LuAlCl6 [C2/c] | r²SCAN+rVV10 | mass per unit volume 2.86 g/cm^3 | energy relative to competing phases 51 meV/atom | cohesive energy of the solid 4.21 eV/atom
VReBr6 [P42/m] | r²SCAN+U+rVV10 | mass per unit volume 5.17 g/cm^3 | energy relative to competing phases 29 meV/atom
VO [Immm] | PBE+U | mass per unit volume 5.34 g/cm^3; vs experiment: VO (Fm-3m): density 5.758 g/cm³
CrO(AsO4) [Cc] | r2SCAN | mass per unit volume 3.45 g/cm^3 | cohesive energy of the solid 4.47 eV/atom
TlTaO2I2 [P4/mmm] | r²SCAN+rVV10 | mass per unit volume 7.38 g/cm^3 | energy relative to competing phases 145 meV/atom | cohesive energy of the solid 4.90 eV/atom
PdPt2CuZn2 [P4/mmm] | r2SCAN | mass per unit volume 13.86 g/cm^3 | energy relative to competing phases 14 meV/atom | cohesive energy of the solid 4.20 eV/atom | electronic density of states at the Fermi level N(EF) 0.27 per eV per atom
Ra2PbO4 [I4/mmm] | r2SCAN | mass per unit volume 9.16 g/cm^3 | energy relative to competing phases -34 meV/atom | cohesive energy of the solid 4.57 eV/atom
SrLaScO4 [Aem2] | PBE | mass per unit volume 5.31 g/cm^3 | energy relative to competing phases 15 meV/atom | cohesive energy of the solid 6.48 eV/atom
AgBi2O2Br3 [I4/mmm] | r²SCAN+rVV10 | mass per unit volume 7.48 g/cm^3 | cohesive energy of the solid 3.36 eV/atom | electronic density of states at the Fermi level N(EF) 0.038 per eV per atom
TiSiSe3 [P-1] | r²SCAN+rVV10 | mass per unit volume 4.59 g/cm^3 | energy relative to competing phases 32 meV/atom | cohesive energy of the solid 4.47 eV/atom
Zr5AlSb3 [P63/mcm] | r2SCAN | mass per unit volume 7.37 g/cm^3 | cohesive energy of the solid 5.21 eV/atom | electronic density of states at the Fermi level N(EF) 0.46 per eV per atom
K2AgBi [P63/mmc] | r²SCAN+rVV10 | mass per unit volume 4.89 g/cm^3 | energy relative to competing phases 70 meV/atom | cohesive energy of the solid 2.22 eV/atom | electronic density of states at the Fermi level N(EF) 0.02 per eV per atom
FeAsSe [P212121] | r2SCAN | mass per unit volume 7.17 g/cm^3 | cohesive energy of the solid 3.57 eV/atom | electronic density of states at the Fermi level N(EF) 0.13 per eV per atom; vs experiment: FeAsSe (arsenopyrite type, P21/c): density 7.24 g/cm³ (298 K, X-ray density)
Ba4Mo2O7 [C2/m] | r²SCAN+U | mass per unit volume 6.36 g/cm^3 | energy relative to competing phases 48 meV/atom | electronic density of states at the Fermi level N(EF) 0.09 per eV per atom
ordered CuGa0.5Al0.5Se2 [I-42m] | r2SCAN | mass per unit volume 5.17 g/cm^3 | energy relative to competing phases 13 meV/atom | cohesive energy of the solid 3.69 eV/atom
Mg2MnPBr3 [P-3m1] | r²SCAN+rVV10 | mass per unit volume 3.79 g/cm^3 | energy relative to competing phases 20 meV/atom | cohesive energy of the solid 3.47 eV/atom
SrAl2O(BO3)2 [R32] | r²SCAN+rVV10 | mass per unit volume 2.75 g/cm^3 | energy relative to competing phases 60 meV/atom | cohesive energy of the solid 6.58 eV/atom
Na2GdBiTe4 [Cccm] | r²SCAN+rVV10 | mass per unit volume 6.06 g/cm^3 | cohesive energy of the solid 3.46 eV/atom
ordered PtSn0.5Si0.5 [Pmn21] | r2SCAN | mass per unit volume 12.91 g/cm^3 | energy relative to competing phases 56 meV/atom | cohesive energy of the solid 5.42 eV/atom | electronic density of states at the Fermi level N(EF) 0.26 per eV per atom
Mo5CoB4 [P4/m] | PBE | mass per unit volume 8.84 g/cm^3 | energy relative to competing phases 55 meV/atom | cohesive energy of the solid 6.56 eV/atom | electronic density of states at the Fermi level N(EF) 0.62 per eV per atom
MgZr2Br6 [P-3m1] | r²SCAN+rVV10 | mass per unit volume 5.02 g/cm^3 | energy relative to competing phases 14 meV/atom | cohesive energy of the solid 4.08 eV/atom
Gd2Pd2Tl [P4/mbm] | r2SCAN | mass per unit volume 10.74 g/cm^3 | energy relative to competing phases -33 meV/atom | cohesive energy of the solid 4.45 eV/atom | electronic density of states at the Fermi level N(EF) 0.53 per eV per atom
LaCl2F [P63/mmc] | optB86b-vdW | mass per unit volume 3.99 g/cm^3 | energy relative to competing phases 34 meV/atom
ordered Ti3Ga0.5Al0.5 [P-6m2] | PBE | mass per unit volume 4.82 g/cm^3 | energy relative to competing phases 1 meV/atom | cohesive energy of the solid 5.02 eV/atom | electronic density of states at the Fermi level N(EF) 0.65 per eV per atom
TiCr2H4 [I4/mmm] | r2SCAN | mass per unit volume 4.67 g/cm^3 | energy relative to competing phases 36 meV/atom | cohesive energy of the solid 3.20 eV/atom | electronic density of states at the Fermi level N(EF) 0.34 per eV per atom
ZrSeS [Pnma] | r²SCAN+D3 | mass per unit volume 4.52 g/cm^3 | energy relative to competing phases 7 meV/atom
Ni(CN)Cl [Cmce] | r2SCAN | mass per unit volume 3.17 g/cm^3 | energy relative to competing phases 281 meV/atom | cohesive energy of the solid 4.71 eV/atom
Cs2Co2O5 [Pmma] | r²SCAN+U | mass per unit volume 4.45 g/cm^3 | energy relative to competing phases 79 meV/atom
CdTeO4 [I41md] | r²SCAN+rVV10 | mass per unit volume 6.62 g/cm^3 | energy relative to competing phases 142 meV/atom | cohesive energy of the solid 3.65 eV/atom
Rb2MnV2O6Cl2 [Cm] | r²SCAN+U | mass per unit volume 3.32 g/cm^3 | energy relative to competing phases 9 meV/atom
Be3Ti5Ta2N9 [R3m] | PBE | mass per unit volume 7.20 g/cm^3 | energy relative to competing phases 29 meV/atom | cohesive energy of the solid 6.73 eV/atom | electronic density of states at the Fermi level N(EF) 0.28 per eV per atom
LaLuAl2O6 [Pmc21] | r2SCAN | mass per unit volume 7.33 g/cm^3 | energy relative to competing phases 43 meV/atom | cohesive energy of the solid 6.82 eV/atom